DFT results

Calculations on monolayer WS2 under 3% of biaxial tension with r²SCAN+rVV10 (remark: a thin slab's edges, which may be those of its other face) yield a valence band maximum relative to the vacuum level of -5.75 eV and a conduction band minimum relative to the vacuum level of -4.52 eV.